Simulation summary

[RPBE on rescaled rev-vdW-DF2 geometries] one zinc atom incorporated on the molybdenum sublattice of tetragonal MoSi2 at 5.0 Å below the silicon-terminated (112) face (remark: the same calculation in rev-vdW-DF2 missed its lab check on pure metals): substitution energy (Zn taken from solid Zn, Mo returned to solid Mo) = 3.34 eV
[RPBE on r²SCAN geometries] substitutional Ti on the Ru site in amorphous Ru70Ta30, mean value over the sites sampled (remark: not checked against measurements; a learned potential made the glass): substitution energy (against bulk Ti and bulk Ru) = -0.55 eV
[rev-vdW-DF2] Hf in place of one Cu atom in the top plane of the Cu(111) surface (remark: this method missed its lab check on pure metals): substitution energy (Hf taken from solid Hf, Cu returned to solid Cu) = 0.27 eV, segregation energy (from the like site 4.1 Å deep, negative if this site is favored) = -0.01 eV
[rev-vdW-DF2] Pt-substituted Al3Ti(110) (Al-terminated, one Al → Pt, site depth 5.4 Å) (remark: this method missed its lab check on pure metals): substitution energy (Pt taken from solid Pt, Al returned to solid Al) = -0.81 eV
[rev-vdW-DF2] CoAl(110) slab with one Ga atom substituted at the Co site 2.1 Å below its Al/Co-terminated surface (remark: this method missed its lab check on pure metals; run without spin, though it may be magnetic; metastable, as a structure with a displaced host atom lies lower): substitution energy (Ga taken from gaseous GaH3 minus 3/2 H2, Co returned to ferromagnetic solid Co) = -0.27 eV, segregation energy (from the like site 4.1 Å deep, negative if this site is favored) = -0.87 eV
[r²SCAN+rVV10 on rescaled rev-vdW-DF2 geometries] C in place of one Ti atom 1.1 Å below the Si/Ti-terminated Ti5Si3(0001) surface, C relaxes off the site (remark: the same calculation in rev-vdW-DF2 missed its lab check on pure metals; the slab may have a lower magnetic state): substitution energy (C taken from gaseous CH4 minus 2 H2, Ti returned to solid Ti) = 5.60 eV, segregation energy (from the like site 3.8 Å deep, negative if this site is favored) = 0.10 eV
[RPBE on rescaled rev-vdW-DF2 geometries] boron incorporated at one lattice site of the aluminum plane that terminates the (001) surface of theta-phase CuAl2, B moves off-site on relaxation (remark: the same calculation in rev-vdW-DF2 missed its lab check on pure metals): substitution energy (B taken from gaseous BH3 minus 3/2 H2, Al returned to solid Al) = 0.46 eV
[rev-vdW-DF2] one N atom filling a monovacancy 4.4 Å beneath the W(110) surface, N moves off-site on relaxation (remark: this method missed its lab check on pure metals): substitution energy (N taken from gaseous NH3 minus 3/2 H2, W returned to solid W) = 2.82 eV